Computed values

LAK on r²SCAN geometries predicts that a Ga atom (bonded to 4 O; 3.89 Å from the defect) at interstitial H (charge -1; as a hydroxyl; nearest metals Ga at 2.4 Å, Zn at 2.5 Å, Zn at 2.5 Å, In at 2.6 Å and In at 3.1 Å) in low-density a-InGaZnO4 (ρ = 5.24 g/cm³) (remark: such values missed their lab check; a learned potential made the glass; metals trap two of the electrons, and in HSE06 such forms are almost never as stable as charge +1; includes a lasting rearrangement of the glass) has a gallium-71 quadrupolar coupling C_Q of -10.6 MHz.